Calculated properties

chalcopyrite CuInTe₂(110)/cubic GaSb(110); HSE (remark: this method missed its lab check); conduction band lineup (CuInTe₂ measured from GaSb): -0.15 eV
F-43m AlSb(110) on F-43m InAs(110); r2SCAN+rVV10 (remark: this method missed its lab check); conduction band lineup (AlSb measured from InAs): 1.52 eV [experiment: the interface of AlSb with InAs: conduction band offset 1.35 eV (AlSb's edge is the higher, 300 K)]